First-principles data

compound, system, functional, remark, E(substitutional B) − E(most stable B state there) [eV]
B diffusion along the coincidence interface of Rh(111) with Ti(0001), "matched at 16:13 surface cells, rotated by 13.9°, Ti strained by 1.6% and 1.6%", RPBE, "the same calculation in r2SCAN missed its lab check; an idealized interface; metastable, as the host can rebuild around the defect", 1.32